Simulation summary

Calculations on the •Si≡Si3 defect near the HfO₂/Si(001) interface (0.6 Å into the Si from interface 1, the upper (001) face of Si against HfO2, total charge 0, reaction: Si-H → bare Si + H on a nearby anion) with r²SCAN (remark: one path at one site in one model; the same calculation in HSE06 missed its lab check) yield an energy barrier from the initial state to the transition state of 0.94 eV. With r²SCAN, we obtain for planar-constrained hexagonal h-AlN with 33.3% of the cations replaced by Y (clamped to the wurtzite phase's (0001) plane at +2% biaxial strain, one quasi-random Al32Y16N48 cell) (remark: not checked against measurements) a ΔE relative to the wurtzite film of 240.8 meV per formula unit. With HSE06 on r²SCAN geometries, we obtain for an extra Ni atom in organosilicate glass (SiCOH) whose bridges are one-quarter CH₂ (charge +1, mean over cells) (remark: not checked against measurements; the glass is a bond-switching model; an electronic state is unsure) an Em for migration 10 Å away from the lowest-energy site of 0.86 eV. With PBEsol, we obtain for Nb diffusion in bulk Mo (remark: the same calculation in r2SCAN missed its lab check) a substitutional niobium energy relative to the most stable niobium state there of 0.00 eV and a ΔE(Nb_Mo–V_Mo) vs. the lowest-energy Nb configuration there of 2.97 eV. Calculations on the antimony vacancy in cubic gallium(III) antimonide (net spin 0 μB at charge +1 and 1 μB at charge 0) with HSE06 (remark: one charge is never the lowest (negative U); the carrier changes its orbital on the way; one vibration describes it poorly; such barriers missed their lab check, and real ones can be far lower) yield a classical barrier to electron trapping by the defect in charge state +1, from configuration-coordinate curves of 0.02 eV, a Marcus barrier for electron capture in charge state +1 of 0.00 eV, a ΔEb for hole capture, q = 0 (classical, from potential energy curves along the configuration coordinate) of 0.01 eV and a Marcus hole-capture barrier, q = 0 of 0.01 eV. With r²SCAN, we obtain for an O atom (bonded to 4 In; 3.43 Å from the defect) at an O vacancy (charge +2; the missing O was bonded to 4 In; nearest metals In at 2.1 Å, In at 2.2 Å, In at 2.4 Å, In at 2.6 Å and In at 3.5 Å) in a-InGaO (In:Ga = 3:1) (remark: not checked against measurements; a learned potential made the glass; the structure isn't a minimum in HSE06; without the cell's charged background, about 0.2 eV higher per unit of positive charge; with the core hole its sign may differ) an initial-state O 1s core-level shift (CLS) from the mean O binding energy in the defect-free film of -0.14 eV and an initial-state ΔBE(O 1s) vs. the same atom without the defect of -0.03 eV. With HSE06-D3(BJ)//r²SCAN+rVV10, we obtain for the reaction O-WCl4* + H2O → O-WCl3(OH)* + HCl (co-reactant's ligand exchange; following O-H* + WCl5 → O-WCl4* + HCl; the grafted W is bonded to one O of the surface) on OH-terminated α-Al₂O₃(0001) with a bridging-OH coverage of 15.3 per nm² (1.37 nm² cell) (remark: not checked against measurements) a reactant adsorption energy (negative if bound) of -0.59 eV, an overall reaction energy, from separated reactants to separated products of 0.31 eV, an energy change from the separated reactants to the separated products, at the energetically preferred site found of 0.23 eV, a pre-desorption reaction energy, from separated reactants to adsorbed products of -0.25 eV and a product desorption energy of 0.56 eV. With ωB97M-V/C-PCM//B3LYP-D4, we obtain for the aqueous Si(GeH₃)(OH)₂-GeH₃ + HF reaction (Si–Ge cleavage, SiGe cluster model) (1 further explicit water, etchant at 1 mol/L, associative path) (remark: this method missed its lab check) a complexation free energy at 25 °C (reactant complex minus separated reactants) of 23.1 kJ mol⁻¹, a G_rel of the 1st TS (Si–F formation with 2-fold H transfer, 25 °C, separated reactants as reference) of 83.2 kJ mol⁻¹, a free energy ΔG of the reaction intermediate referenced to infinitely separated reactants (adduct, 25 °C) of 55.0 kJ mol⁻¹, a free-energy change from the separated reactants to the second transition state (Si–Ge bond scission accompanied by hydrogen transfer) at 25 °C of 85.1 kJ mol⁻¹ and a free energy of the product complex with respect to the isolated reactants at 25 °C of -97.8 kJ mol⁻¹.